First-principles data

Task: estimate the HSE result for LuPaO4 (P4/mmm).
Answer: formation energy from the elements -3.8 eV atom⁻¹

Q: What does r²SCAN give for Fe<sub>5</sub>B<sub>2</sub> (Cmmm, no. 65)?
A: The formation energy from the elements is -0.2 eV atom⁻¹.

Q: What does HSE06+D3 give for BiGaO<sub>3</sub> (Pcca, no. 54)?
A: The formation energy from the elements is -1.6 eV atom⁻¹.

Task: estimate the r²SCAN result for Pb3Zn2O8 (C2/m).
Answer: formation energy from the elements -1.1 eV atom⁻¹

Task: estimate the r²SCAN result for HfZr2N3 (P-3m1).
Answer: formation energy from the elements -1.9 eV atom⁻¹

Q: What does r²SCAN give for Li3Au13 (Amm2)?
A: The formation energy from the elements is -0.2 eV atom⁻¹.

Task: estimate the r²SCAN result for Nb8V (I4/mmm).
Answer: formation energy from the elements 0.0 eV atom⁻¹

Q: What does r2SCAN+rVV10 give for SiSe (Pnma, no. 62)?
A: The formation energy from the elements is 0.0 eV atom⁻¹.